Computed values

PBEsol gives wurtzite AlN (ε_[0001] = -1%, uniaxial) a lowest optical phonon at the zone centre (negative if imaginary) of 237.8 cm⁻¹, a mean lattice thermal conductivity at 300 K of 313.9 W/(m K), a lattice thermal conductivity across the c axis at 300 K of 323.2 W/(m K), a lattice thermal conductivity along the c axis at 300 K of 295.1 W/(m K) and a mean lattice thermal conductivity at 300 K with a single isotope of each element of 314.2 W/(m K). In experiments on unstrained AlN (P63mc), the thermal conductivity is 170 W/(m K) (packaging ceramic). In experiments on unstrained AlN (wurtzite, P63mc), the thermal conductivity is 180 W/(m K) (ceramic) and the thermal conductivity is 2.85 W/(cm K) (300 K, highest measured value).
HSE06 gives SnCsFBr₂ (P2₁/m) a volume of 33.1 Å³/atom.